DFT results

crystal, space group, case, method, remark, "distance from the Pb atom to its nearest neighbour, N (charge +2) [Å]", displacement of the Pb atom from the lattice site (charge +2) [Å]
Si2CN4 (silicon carbodiimide nitride), "Aea2, #41", Pb substitutional on C, r2SCAN meta-GGA, this charge state isn't settled, 2.22, 2.09